DFT results

crystal & space group & case & method & remark & result \\
\hline
Ti3Zn2N (001) & P4132 & t_film = 5.1 Å & HISS & doubtful: it includes the strain energy of another functional's geometry & surface formation energy 2.29 J/m^2 \\
TaAu2Cu & P4mm & (110) surface, 10.1 Å film & r²SCAN+SOC & - & calculated energy band gap 0.00 eV \\
Au3SnSb2 & I4/mmm & - & r²SCAN+SOC & - & DOS near EF (about ±0.2 eV) 0.389 states/eV per atom \\
Mg2Cd4SSe5 & Pm & neutral Se vacancy (site 5 of 5), 48-atom cell, from the pure elements & PET-MAD-S 1.6 (machine-learned potential) & - & E_form 3.98 eV \\